Calculated properties

Crystal & Case & Functional & Remark & Result \\
\hline
clean Ir(111) & reaction aniline → NHPh* + H* (by N-H scission), 1.02 nm² slab cell, gas phase at 10 Pa & transition-state theory on r2SCAN+rVV10 & this method missed its lab check on sticking probabilities; assumes that the H is carried off & log10 of net reaction events per site per second at 150 °C, disregarding competing reactions 2.9; log10 of net reaction events per site per second at 250 °C, disregarding competing reactions 4.3; log10 of net reaction events per site per second at 350 °C, disregarding competing reactions 4.3; log10 of net reaction events per site per second at 450 °C, disregarding competing reactions 4.3 \\
one Mg atom on free-standing graphene with a single C vacancy & where it lands & r2SCAN+rVV10 & - & Bader charge of Mg 1.40 e; Hirshfeld spin population of Mg, N↑ − N↓ 0.02 Bohr magnetons; total magnetisation 2 Bohr magnetons; minimum Mg–C distance 2.11 Å \\
the gas-phase dissociative ionization e⁻ + Ti(NH2)2(NMe2) → Ti(NH2)(NMe2) + NH2⁺ + 2 e⁻ & - & PBE0-D3(BJ)//ωB97X-D3(BJ) & not checked against measurements; a structure keeps a stray imaginary mode & thermochemical threshold at 0 K 15.08 eV \\
vacant O site with 2 N occupying 2 adjacent O sites, near the amorphous HfO$_{2}$/amorphous In$_{2}$O$_{3}$ interface & 1.3 Å from interface 1 on the amorphous In$_{2}$O$_{3}$ side & HISS & one site in one model; one charge is only metastable; the glass itself may hold the carrier; the same calculation in HSE06 missed its lab check & E(+2/+1) − E$_{V}$, with E$_{V}$ of amorphous In$_{2}$O$_{3}$ 3.09 eV \\